At the Stillinger-Weber (force field) level, monoclinic ordered CdS0.25Se0.25Te0.5 (Pm) shows a bulk modulus B_0 of 48 GPa.